Simulation summary

trigonal Ca2PF (No. 164); PBE; energy of formation -1.9 eV/atom
monoclinic Cd5Pb3Te8 (No. 8); PBEsol+D3(BJ) (remark: doubtful: it includes the strain energy of another functional's geometry); energy of formation -0.2 eV/atom
MoAg (P-6m2); LDA (remark: doubtful: it includes the strain energy of another functional's geometry); energy of formation 0.5 eV/atom
trigonal HfSi2C3 (No. 156); PBE; energy of formation 0.2 eV/atom